Within r²SCAN+rVV10, Na2ZnSiSe3S (space group P-4m2) is found to have a calculated bandgap of 2.6 eV.
The (001) surface plane of ordered HfZnGe0.5Si0.5 (space group I4mm) was studied in r²SCAN, where its surface energy equals 1.2 J m-2.